First-principles data

formula	symmetry	case	theory	remark	result	measured
rhombohedral AsKSn	R3m	-	PBEsol	-	lowest zone-center optical phonon frequency (negative if imaginary) 83.51 cm-1	-
arsenopyrite-type iridium pernitride	-	-	CHGNet 0.3.0 (machine-learned potential)	doubtful	lowest zone-center optical phonon frequency (negative if imaginary) 71.68 cm-1	-
monoclinic Be2CdSe2Te4Zn3	C2	+2% uniaxial strain along [100]	r2SCAN	-	lowest zone-center optical phonon frequency (negative if imaginary) 46.98 cm-1	-
Cu2InGaTe2Se2	P1	-	HSE06	-	lowest zone-center optical phonon frequency (negative if imaginary) 57.39 cm-1	-
tetragonal HfScZr2	P4/mmm	-	PET-OMat-S (machine-learned potential)	-	lowest zone-center optical phonon frequency (negative if imaginary) 89.08 cm-1	-
cubic IrMgNiZr	F-43m	-	optB86b-vdW	-	lowest zone-center optical phonon frequency (negative if imaginary) 132.5 cm-1	-
Ba2N2H	C2/c	-	PBEsol	-	lowest zone-center optical phonon frequency (negative if imaginary) 64.99 cm-1	-
trigonal AsInLi	P-3m1	-	PET-OMat-S (machine-learned potential)	-	lowest zone-center optical phonon frequency (negative if imaginary) 46.22 cm-1	-
orthorhombic ordered Ba0.5Sr0.5O2	Cmmm	+1% biaxial strain in the (100) plane, other dimensions held	r2SCAN	-	lowest zone-center optical phonon frequency (negative if imaginary) -94.91 cm-1; ⟨ε_∞⟩ 3.211; orientationally averaged refractive index in the long-wavelength limit 1.792	-
AgLiHgSiS4	I-4	-	SevenNet-l3i5 (machine-learned potential)	-	lowest zone-center optical phonon frequency (negative if imaginary) 35.42 cm-1	-
cubic CoCr2	Fd-3m	-	HSE06	-	lowest zone-center optical phonon frequency (negative if imaginary) -285.9 cm-1	-
hexagonal CoPd5	P-62m	+1.5% biaxial strain in the (10-10) plane	MEAM (force field)	-	lowest zone-center optical phonon frequency (negative if imaginary) 103.9 cm-1	-
tetragonal CaCl4CsRb	I4mm	-	r2SCAN	-	lowest zone-center optical phonon frequency (negative if imaginary) 25.62 cm-1; ⟨ε_∞⟩ 2.415; orientationally averaged refractive index in the long-wavelength limit 1.554; double refraction (n_e − n_o) 0.001	-
orthorhombic CGa2V6	Immm	-	r2SCAN	-	lowest zone-center optical phonon frequency (negative if imaginary) 48.63 cm-1	-
tetragonal InNb5	P4/mmm	-	PET-OMat-S (machine-learned potential)	-	lowest zone-center optical phonon frequency (negative if imaginary) 63.96 cm-1	-
cubic aluminum antimonide (AlSb)	F-43m	+1.5% biaxial strain in the (110) plane, other dimensions held	r2SCAN	-	lowest zone-center optical phonon frequency (negative if imaginary) 301.2 cm-1; ⟨ε_∞⟩ 10.43; orientationally averaged refractive index in the long-wavelength limit 3.229	unstrained AlSb (F-43m): refractive index 3.2 (optical region); unstrained AlSb (cubic, F-43m): electronic permittivity 10.2
Ta3Mn2Fe	P4/mmm	-	r2SCAN	-	lowest zone-center optical phonon frequency (negative if imaginary) 85.09 cm-1	-
CsPbSe3	P-1	-	r2SCAN	-	lowest zone-center optical phonon frequency (negative if imaginary) 26.55 cm-1	-
InAlTe3	P21/m	+3.6% shear strain between [010] and [001]	HSE06+D3	-	lowest zone-center optical phonon frequency (negative if imaginary) 15.20 cm-1	-
K2AcLaSe4	P2/m	on the lattice of K2AcLaS4	r2SCAN	-	lowest zone-center optical phonon frequency (negative if imaginary) 49.43 cm-1; ⟨ε_∞⟩ 4.926; orientationally averaged refractive index in the long-wavelength limit 2.219	-
Zr2Si2TeSe	P4mm	-2% biaxial strain in the (110) plane	PET-OMAD-S (machine-learned potential)	-	lowest zone-center optical phonon frequency (negative if imaginary) 95.71 cm-1	-
tetragonal Ag2CuSbTe4	I-42m	+2% uniaxial strain along [100]	LDA	-	lowest zone-center optical phonon frequency (negative if imaginary) 38.69 cm-1	-
Sc2O	P4/nmm	-	MACE-MPA-0 (machine-learned potential)	-	lowest zone-center optical phonon frequency (negative if imaginary) 128.3 cm-1	-
orthorhombic Ga3MgZn2	Cmmm	-	PBEsol	-	lowest zone-center optical phonon frequency (negative if imaginary) 69.99 cm-1	-